Computed values

According to HSE06, Zn on Sn's site next to interstitial H in rutile SnO2 (space group P42/mnm) (charge 0, spin 1/2, about C1 symmetry, nucleus: Sn with 6 O at 1.99 to 2.16 Å, 2.16 Å from the atom with the most spin) (remark: the isotropic part lacks core polarization) has an isotropic ¹¹⁹Sn hyperfine coupling constant A_iso of 128 MHz and an anisotropic ¹¹⁹Sn hyperfine coupling constant b (A∥ = a + 2b) of 6.47 MHz.